{"formula": "α-cristobalite SiO2(101) with 4.9 single silanols per nm²", "case": "reaction O-Fe(iPr-amd)* + H2S → O-Fe(SH)* + HiPr-amd (co-reactant's ligand exchange; following O-H* + Fe(iPr-amd)2 → O-Fe(iPr-amd)* + HiPr-amd; the grafted Fe is bonded to one O and one OH of the surface; iPr-amd = N,N'-diisopropylacetamidinato), 1.63 nm² cell", "xc": "RPBE//r2SCAN+rVV10", "remark": "not checked against measurements", "E_ads before reaction (negative = bound) [eV]": -0.19, "reaction energy after desorption of the gaseous product, relative to the separated reactants [eV]": -0.60, "reaction energy from separated reactants to separated products, best site found [eV]": -0.71, "E_rxn with the gaseous product still adsorbed, relative to the separated reactants [eV]": -1.08, "desorption energy of the gaseous product [eV]": 0.48}